First-principles data

compound & space group & system & theory & remark & heat of formation [eV atom⁻¹] \\
\hline
Hf3 Mo4 Si4 Zr1 & Pm & - & SCAN+rVV10 & doubtful: it includes the strain energy of another functional's geometry & -0.72 \\
Cd4 O1 Se3 & Pmn2_1 & - & HSE06 & - & -0.80 \\
Sr3Ca3Sn10 & C2 & - & PBEsol & - & -0.60 \\
CsRh2As2 & I4/mmm & - & TM & doubtful: it includes the strain energy of another functional's geometry & -0.62 \\
GeGaSbSe & P3m1 & sheet, 1 layer & rVV10 & - & -0.13 \\
YRuSn2 & Cmcm & - & PBEsol & - & -0.58 \\
Mn2 S6 Ti1 & C2/m & 2D sheet, 1L & r2SCAN+rVV10 & - & -1.05 \\
In5NAs3Sb & R3m & - & r2SCAN+SOC & doubtful: it includes the strain energy of another functional's geometry & -0.12 \\
WNi3 & P63/mmc & - & LDA & doubtful: it includes the strain energy of another functional's geometry & -0.07 \\
Co1 Cr1 Rh2 & I4/mmm & - & PBEsol & doubtful & -0.03 \\
As2 Au1 Pd4 Sn1 & Immm & - & PBEsol & - & -0.31 \\
Ge2 Mg2 S2 Se1 Te1 & Cm & - & LDA & doubtful: it includes the strain energy of another functional's geometry & -0.72 \\